Calculated properties

- AlN(0001) with 75% F coverage relative to the top-layer Al sites, surface Al atom (bonded to 3 N and F; 1.8 Å below the adsorbate-free surface's top heavy atom; Al-N 1.86 to 1.92 Å, Al-F 1.92 Å; one of 2 alike) beside reacted HCl (split into Cl (on Al) and H (on F)), adsorbate coverage of 1.00 per nm²: r²SCAN ΔSCF on r²SCAN+rVV10 geometries (remark: its lab check passed, but had no case like this; the slab has an unscreened polarization field; the slab's own field lowers the top's lines by roughly 0.55 eV against the substrate's; its calibration, in a metal, may not carry over; other products may be lower) Al 2p3/2 XPS binding energy referred to the vacuum level of the surface before adsorption and calibrated to a single measured peak 80.95 eV
- the reaction Mo(C6H6)2* → Mo(C6H6)* + C6H6* on Mo(321): optB88-vdW//rev-vdW-DF2 (remark: this method puts whole depositions too far uphill) surface reaction energy ΔE, each adsorbate in its own cell -1.16 eV
- gas-phase reaction Hf(N(CH3)2)3Cp + cyclo[NHSiH2NHSiH2] → Hf(cyclo[NSiH2NHSiH2])(N(CH3)2)3 + CpH, second reactant: a molecular model of a silazane ring of two Si; surface modeled: silicon nitride: transition-state theory with Eckart tunneling on PW6B95-D3(BJ)//ωB97X-D3(BJ) (remark: not checked against measurements; a structure keeps a stray imaginary mode) log10 rate constant (cm3 molecule-1 s-1, 100 °C, high-P limit) -29.5, log10 rate constant (cm3 molecule-1 s-1, 200 °C, high-P limit) -26.7, log10 rate constant (cm3 molecule-1 s-1, 300 °C, high-P limit) -24.9, log10 rate constant (cm3 molecule-1 s-1, 400 °C, high-P limit) -23.5
- polar orthorhombic Hf0.75Zr0.25O2 (space group 29) with cation-site La at 6.25% and compensating O vacancies on 1.56% of the O sublattice, stress-free, Hf23Zr7La2O63 SQS supercell, one configuration: r²SCAN+rVV10 (remark: not checked against measurements) B_VRH 207 GPa, shear modulus G (VRH) 105 GPa
- rutile phase of TiO2, (101) film at +3% biaxial strain, space group P1, the ideal rutile cell's axes, single domain at 0 K and fixed strain: r²SCAN+rVV10 with PBEsol's Born charges and ε∞ (remark: this method missed its lab check; undoped rutile TiO2 comes out much too soft) lowest principal value of the static dielectric constant κ 108, middle eigenvalue of the static dielectric tensor 141, static dielectric constant κ along the highest-permittivity principal axis 335
- the aqueous conversion of [In(C4H5NO4)(H2O)4]⁺ (capped trigonal prismatic, singlet, ligand bound by 1 amine N and 2 carboxyl O) to [In(C4H5NO4)(H2O)3]⁺ (octahedral, singlet, ligand bound by 1 amine N and 2 carboxyl O), balanced by liquid water; ligand, in any protonation state: iminodiacetate: PBE0-D3(BJ)/SMD//B3LYP-D4 with no outer waters (remark: not checked against measurements) standard ΔG at 25 °C -9.5 kJ mol⁻¹
- BPSG oxide with atomic ratios B/Si = 3/14 and P/Si = 2/14 (simulation cell Si28B6P4O75), reaction Si-O + H2O → Si-OH + H-O of one molecule with one Si-O bond, site-averaged over 3 representative bonds: r²SCAN+rVV10 (remark: barely checked against measurements; the glass is a bond-switching model; probably about 0.2 eV too low, to judge by coupled cluster on molecules; at some sites a higher saddle may lie on the way) relative TS energy ΔETS (w.r.t. the gas-phase reactant and guest-free glass) 1.24 eV
- unsupported 6-cation-layer HfO2 (110) slab cleaved from the tetragonal P42/nmc phase, indices based on a 3.6 × 3.6 × 5.2 Å unit cell, 2×1 supercell, no adsorbates, symmetry imposed: PBEsol on r²SCAN+rVV10 geometries (remark: not checked against measurements; keeps its phase only while its symmetry is held) surface energy per unit area (mean of both faces) 1.9 J/m^2, energy difference E − Em (m: bulk monoclinic P21/c phase) 655.2 meV per cation, abs. face-to-face vacuum-level offset 0.00 eV
- Si-Si bond cleavage in Si(SiH3)2F-SiH3 (a cluster model of silicon) by OH⁻ in aqueous solution, 3 extra explicit H2O, [etchant] = 1 M, associative alternative to the lowest pathway found: r²SCAN-D4/SMD//B3LYP-D4 (remark: this method missed its lab check) Gibbs energy of activation at 25 °C taken as the largest increase from the reactants or any preceding minimum 29.3 kJ mol⁻¹
- clean (100) surface of copper, reaction MoOCl4 → MoOCl3* + Cl*, surface cell area 1.01 nm², p = 10 Pa: transition-state theory on rev-vdW-DF2//r²SCAN+rVV10 (remark: this method missed its lab check on sticking probabilities; a structure isn't fully relaxed; an upper limit; no saddle was found) common logarithm of the net per-site reaction rate in s⁻¹ at 150 °C, competition from other reactions ignored 4.2, common logarithm of the net per-site reaction rate in s⁻¹ at 250 °C, competition from other reactions ignored 4.2, common logarithm of the net per-site reaction rate in s⁻¹ at 350 °C, competition from other reactions ignored 4.1, common logarithm of the net per-site reaction rate in s⁻¹ at 450 °C, competition from other reactions ignored 4.1
- the reaction Mo(OH)* + H* → Mo* + H2O* on Mo/Si-terminated tetragonal MoSi2(110): harmonic transition-state theory on r²SCAN+rVV10//rev-vdW-DF2 (remark: the same calculation in rev-vdW-DF2 missed its lab check on barriers; the saddle is only one stage's, and another may be higher; DFT didn't follow the whole path) 200 °C forward rate constant per site at unit coverages, log10(k/s⁻¹) -3.9, 300 °C forward rate constant per site at unit coverages, log10(k/s⁻¹) -1.1, 400 °C forward rate constant per site at unit coverages, log10(k/s⁻¹) 0.9, common logarithm of the rate constant of the back reaction in s⁻¹ per site, at 300 °C and unit coverages 9.3
- isolated neutral He–Se atom pair, lowest state identified, spin-unrestricted SCF: scalar-relativistic ωB97M-V (remark: unlike r2SCAN's) net number of unpaired electrons at 1.8 Å 0.00
- gaseous SnH(NH2), name: amidohydridotin: PBE0-D3(BJ)//ωB97X-D3(BJ) (remark: not checked against measurements) vertical IP 8.70 eV, AIE 8.42 eV, electron affinity at the fixed neutral geometry 0.34 eV, adiabatic electron affinity (AEA) 0.56 eV, vertical photodetachment energy of the anion 0.73 eV
- gas-phase dissociative electron attachment e⁻ + MoCl2(OMe) → MoCl(OMe)⁻ + Cl: ωB97M-V//ωB97X-D3(BJ) (remark: not checked against measurements) thermodynamic threshold energy at 0 K 2.81 eV
- coincidence interface of Mo(001) with TiN(001), 8:9 surface unit cells, twist angle 45°, in-plane strain in TiN of -0.7% and -0.7%: r2SCAN (remark: this method missed its lab check; an idealized interface; a lower structure may exist) interfacial adhesion energy 2.26 J/m^2, work of separation for a clean split at the interface, with no atoms transferred between the faces 2.38 J/m^2
- isolated neutral Fe–Pb atom pair, lowest electronic state found, relative to the separated-atom limit: scalar-relativistic CCSD(T) (remark: not checked against measurements; lacks spin-orbit coupling, which matters here; less sure, as one determinant describes the pair poorly) V(r = 1 Å) 191.9 eV, V(r = 1.3 Å) 54.11 eV, V(r = 1.4 Å) 35.73 eV, V(r = 1.5 Å) 22.98 eV, V(r = 1.6 Å) 14.71 eV
- gas-phase reaction Hf(CH3)2Cp2 + B(OH)(OSiH3)2 → Hf(OB(OSiH3)2)(CH3)Cp2 + CH4, second reactant: a molecular model of boron's hydroxyl; surface modeled: silica: transition-state theory with Eckart tunneling on PW6B95-D3(BJ)//ωB97X-D3(BJ) (remark: not checked against measurements) log10 rate constant (cm3 molecule-1 s-1, 100 °C, high-P limit) -19.9, log10 rate constant (cm3 molecule-1 s-1, 200 °C, high-P limit) -19.4, log10 rate constant (cm3 molecule-1 s-1, 300 °C, high-P limit) -19.1, log10 rate constant (cm3 molecule-1 s-1, 400 °C, high-P limit) -18.8
- cubic aluminium phosphide, substitutional As on the Al site, uncharged defects, concentration 1×10^20 cm^-3: r²SCAN + T-matrix and Boltzmann transport (remark: this method missed its lab check) κph at room temperature for a 20 nm phonon-boundary scattering length 10.1 W/m·K, κph at room temperature for a 100 nm phonon-boundary scattering length 18.0 W/m·K, κph at room temperature for a 1000 nm phonon-boundary scattering length 26.1 W/m·K
- HCO(ads) on β-Mo2N(001) (Mo/N-term.): rev-vdW-DF2 (remark: this method missed its lab check) formation energy relative to CH4(g), H2O(g) and H2(g) 0.40 eV
- wurtzite GaN with Sc on 8.33% of the cation sites, (0001) film at -1% biaxial strain, one quasi-random Ga44Sc4N48 cell, single domain: PBEsol (remark: not checked against measurements) stress-form piezoelectric constant (e33) 0.78 C/m², stress-form piezoelectric constant (e31) -0.54 C/m², stress-form piezoelectric constant (e15) -0.34 C/m², e31,f -0.77 C/m²
- low-density non-crystalline InGaZnO4 (mass density 5.53 g/cm³), O atom (bonded to 2 In and 1 Ga; 3.89 Å from the defect) at interstitial H (charge -1; as H on metal; nearest metals Zn at 1.6 Å, Zn at 2.0 Å, Zn at 2.6 Å, Ga at 3.1 Å and Ga at 3.2 Å): r2SCAN (remark: not checked against measurements; a learned potential made the glass; usually not the lowest form at this charge; without the cell's charged background, about 0.2 eV higher per unit of positive charge; with the core hole its sign may differ) O 1s BE shift (initial state only) vs. mean O BE of the defect-free film -0.39 eV, O 1s binding energy shift without final-state effects, relative to the same atom in the absence of the defect -0.01 eV
- the gas-phase reaction Hf(SiMe3)Cl3 → HfCl3 + SiMe3: a collision-limit estimate on ωB97M(2)//PBE0-D3(BJ) (remark: not checked against measurements) log10 of an upper bound on the high-pressure rate constant in s⁻¹ at 200 °C -9.6, log10 of an upper bound on the high-pressure rate constant in s⁻¹ at 300 °C -4.6, log10 of an upper bound on the high-pressure rate constant in s⁻¹ at 400 °C -1.0
- Ti at the (10-13)[1-210] symmetric tilt grain boundary of hcp Ru, optimal segregation site, A = 0.67 nm² per solute atom: r2SCAN nearest Ru neighbour distance from the Ti solute 2.71 Å, Ti solute charge from Bader analysis 1.47 e, Voronoi atomic volume of segregated Ti 15.0 Å3
- the gas-phase ion-pair formation e⁻ + TiCl3I → TiCl3⁺ + I⁻ + e⁻: PBE0-D3(BJ)//ωB97X-D3(BJ) (remark: not checked against measurements) thermodynamic threshold energy at 0 K 8.38 eV